Crystal	Symmetry	System	Functional	Remark	Result
hexagonal NbWS₄	P6̄m2	Sc-for-Nb substitution, substitution level 1/4	vdW-DF-cx	doubtful: the average over energy may be far from the value at the Fermi level itself, and can even change the other way	density of states within about 0.4 eV of the Fermi level 0.276 states/eV per atom
Cd2ZnTe3	Imm2	(100) surface, 6.7 Å film	HSE06@PBE	-	electron affinity 3.42 eV
perovskite caesium cadmium fluoride	-	-	HSEsol	-	calculated widest gap near the Fermi level 5.257 eV; calculated gap between filled and empty levels 5.257 eV
open-framework Si (Si24)	Cmcm	neutral Si vacancy (site 3 of 3), 36-atom cell	PBE	-	mean outward shift of the defect site's first shell of neighbours -0.129 Å; largest shift of a host atom 0.493 Å
hexagonal NiMoP₂	P6₃/mmc	-	PBEsol	-	lattice constant a 3.313 Å; lattice constant c 11.05 Å
rhombohedral ScGaN₂	R3̄m	C-for-N substitution, substitution level 1/14	PBE	-	lattice constant a 3.156 Å; lattice constant c 14.95 Å; mean distance from the doped site to its 6 nearest neighbours 2.210 Å; change in volume per atom 0.909 %
monoclinic WMo₂S₆	Cm	2D slab, layer number N = 1	r²SCAN+D3(BJ)	-	cleavage energy 0.45 J/m2
orthorhombic HfTiN₂	Pmmn	neutral antisite Hf on the Ti sublattice, 32-atom simulation cell	r2SCAN	-	mean outward shift of the defect site's first shell of neighbours 0.015 Å; largest shift of a host atom 0.042 Å
BAs (boron monoarsenide)	-	Ge-for-As substitution in a sheet, substitution level 1/16	PBEsol	-	substitution energy 1.08 eV
CeZrO2S2	R3m	-	PBE+D3(BJ)	without LO-TO splitting	highest zone-center phonon 495 cm-1
orthorhombic Ta₂NbWMo₂	Cmm2	(010) surface plane, 6.9 Å thick	PBEsol	-	work function 4.83 eV
monoclinic Ni₈GeSi₃	Pm	-	r²SCAN+rVV10	-	density of states within about 0.4 eV of the Fermi level 0.410 states/eV per atom